Calculated properties

* CoPdNi4 (Cmmm): EAM (force field) volume 11.7 Å³ per atom
* Tl2PbGeBr6 (R3, No. 146): r2SCAN meta-GGA volume 36.7 Å³ per atom
* TiIrCoGe (I-4m2, No. 119), +2% uniaxial strain along [001]: HSE06 hybrid DFT volume 13.3 Å³ per atom
* Cd2Hg2SeSTe2 (Pm, No. 6): BEEF-vdW volume 33.4 Å³ per atom
* Y2HfP3 (P-3m1, No. 164): PET-OMAD-S (machine-learned potential) volume 20.2 Å³ per atom
* Ga3As3Te4Se2 (P-1, No. 2): HSE06 hybrid DFT volume 24.8 Å³ per atom
* MoZnInF6 (P312, No. 149): DFT (PBEsol) volume 16.9 Å³ per atom
* Ga2NP (R3m, No. 160), +3% biaxial strain in the (0001) plane: HSE06 hybrid DFT volume 16.4 Å³ per atom
* Sr2SeF2 (I4/mmm): HSE06 hybrid DFT volume 20.8 Å³ per atom
* ScInS2 (R-3m): r2SCAN meta-GGA volume 22.7 Å³ per atom
* Li6BiSb (P4/mmm, No. 123), 1 + 1 superlattice: DFT (PBEsol) volume 17.7 Å³ per atom
* Hf2TiGeC4 (P3m1, No. 156): r2SCAN meta-GGA volume 14.3 Å³ per atom
* CuInSn (R-3m, No. 166): r2SCAN+SOC volume 21.3 Å³ per atom
* Ca2SSe (R3m, No. 160): HSE06 hybrid DFT volume 25.0 Å³ per atom
* Al4As3Sb (Pmm2, No. 25), -0.5% biaxial strain in the (001) plane: GFN1-xTB (tight binding) volume 22.4 Å³ per atom
* Na3Ta2BiO9 (P-3m1): SCAN+rVV10 volume 12.7 Å³ per atom